Simulation summary

## α-AlF₃(011̄2) at its sixfold-coordinated site, ligand transfer F* + HCl → Cl* + HF, which hands Cl to a top Al atom (originally bonded to 6 F), periodic surface cell, 1.92 nm² in area
r2SCAN+rVV10 results
ZPE correction to E_ads before reaction: 0.07 eV
ΔZPE of reaction (separated reactants → separated products): 0.04 eV

## Si(100) 2×1 with both atoms of every dimer bearing one F, etch step (*Ge)SiF3 + HF(g) → *GeH + SiF4(g) (HF breaking the last Si-Ge back bond; once the site has reacted with 2 F2; Ge in place of two of the site's Si neighbours), periodic surface cell, 1.18 nm² in area
r2SCAN+rVV10 results
ZPE correction to E_ads before reaction: 0.07 eV

## clean Ge(001)-2×1 with −1.5% in-plane biaxial strain, reaction SiH2Cl2(g) → SiH2Cl* + Cl* (dissociative adsorption; the two halves go to facing atoms of two dimer rows) at whichever two nearby dimer atoms give the lowest path (bare Ge and bare Ge), slab model with a 2.48 nm² lateral cell
r2SCAN+rVV10 results
ZPE(adsorbed state before reaction) − ZPE(separated reactants): 0.01 eV
ZPE contribution to the overall reaction energy, from the separated reactants to the product: 0.01 eV

## amorphous InGaZnO₄ with no adsorbates or capping groups, etch step Cl2(g) → Cl (on 1 O) + Cl (on 1 Zn) (Cl2 breaking its Cl-Cl bond), simulation box with 1.16 nm² in-plane area
r2SCAN+rVV10 results
remark: one patch of a glass that a learned potential made
ΔE_ZPE of adsorption into the pre-reaction state: 0.02 eV
ZPE(product) − ZPE(separated reactants): 0.03 eV

## Si(001)-(2×1) with its surface layer replaced by Ge, otherwise H-covered, reaction B2H6(g) → BH3* + BH3(g) (dissociative adsorption) at the two atoms of one dimer (bare Ge and bare Ge), slab model with a 2.36 nm² lateral cell
r2SCAN+rVV10 results
ZPE(adsorbed state before reaction) − ZPE(separated reactants): 0.02 eV
ΔZPE of reaction (separated reactants → separated products): -0.20 eV

## (101) surface of α-cristobalite SiO₂ with 4.9 Q³ silanols per nm², reaction O-Si(OEt)3* + H → O-Si(OEt)2(OCHMe)* + H2 (hydrogen abstraction by a radical; following O-H* + Si(OEt)4 → O-Si(OEt)3* + EtOH; the grafted Si is bonded to one O of the surface), simulation box cross-sectional area: 1.63 nm2
r2SCAN+rVV10 results
remark: no other adsorption site was searched
change in zero-point energy upon adsorption, before any reaction: -0.01 eV

## otherwise H-covered 4H-SiC(000-1), reaction SiH3Cl(g) → SiH3* + Cl* (dissociative adsorption) at two neighbouring top atoms (bare C and bare C), 0.98 nm² cell
r2SCAN+rVV10 results
ZPE(adsorbed state before reaction) − ZPE(separated reactants): 0.02 eV
ZPE contribution to the overall reaction energy, from the separated reactants to the product: 0.07 eV

## H-covered GaP(001)-2×2, reaction CH3(g) + H* → CH4(g) (abstraction by a radical) at a surface P atom, one H on each dimer, 1.18 nm² cell
r2SCAN+rVV10 results
ZPE(adsorbed state before reaction) − ZPE(separated reactants): 0.04 eV
ΔZPE of reaction (separated reactants → separated products): 0.17 eV